Simulation summary

compound; symmetry; case; theory; remark; result
WSbCl; P-6m2, hexagonal; -; rev-vdW-DF2; -; density of states within about 0.2 eV of the Fermi level 0.768 states/eV per atom
Hf3ZrO8; I-42m; -; GGA-PBEsol; -; volume 11 Å³/atom
Li2CoVF7; Imma, orthorhombic; -; PBE+U; -; formation energy -2.9 eV/atom
SrCuSb; P63/mmc, hexagonal; +2% strain along [0001], no Poisson relaxation; revPBE; doubtful: the gap is so narrow that the bands may be crossed or inverted; calculated smallest direct gap 0.489 eV
SrAg5; P6/mmm, hexagonal; -; GGA-PBEsol; doubtful; density of states at the Fermi level 0.407 states/eV per atom
Mn3Co2Ni; P-3m1; -; r2SCAN meta-GGA; -; "density of states within about 0.2 eV of the Fermi level 0.660 states/eV per atom; spin polarisation near the Fermi level 77.53 %; largest spin moment on one atom 3.393 μB"
HfPtS4; P2/m; -; SevenNet-0+D3(BJ) (machine-learned potential); -; volume 19 Å³/atom
BeEu3Pd8; P63/mmc, hexagonal; -; PBE+U; -; "lattice constant a 5.535 Å; lattice constant c 17.30 Å"